tetragonal CoCuAl2 in P4/mmm by SevenNet-0 (machine-learned potential) → shear modulus (Hill average) 35.04 GPa, Young's modulus (Hill average) 96.25 GPa, elastic constant C11 169.6 GPa, elastic constant C12 114.4 GPa, elastic constant C13 111.1 GPa, elastic constant C33 139.7 GPa
rhombohedral Os2HgZn4Ga in R-3m by PET-OMAD-S (machine-learned potential) → lowest optical phonon at the zone centre (negative if imaginary) 40.10 cm⁻¹
orthorhombic GaAlPSb in Pmm2 by PET-MAD-S 1.6 (machine-learned potential) → shear modulus (Hill average) 35.64 GPa, Young's modulus (Hill average) 89.86 GPa
orthorhombic ordered Mg0.5Zn0.5O in Pmc21 by PBE0 (remark: doubtful: it includes the strain energy of another functional's geometry) → energy relative to the P3m1 order -2.232 meV/atom
LaLuH6 in R-3m by PET-OMat-S (machine-learned potential) (remark: without LO-TO splitting) → top optical phonon 1152 cm-1
Au3NbS2Te2 in Cmm2 by PET-OMat-S (machine-learned potential) (remark: doubtful: it relaxed to a cell whose proportions differ from the given one's by over 8%) → energy of formation -0.14 eV/atom
rhombohedral ordered Cd0.4Zn0.6O in R3m by PBE → density 5.930 g/cm³, mean distance to the nearest neighbour 2.028 Å, lattice constant a 3.381 Å, lattice constant c 42.51 Å, mean distance from the Cd site to its 4 nearest neighbours 2.193 Å
tetragonal TiVO4 in I-4m2, +1.5% (001) biaxial strain by LDA → volume 10.7 Å³/atom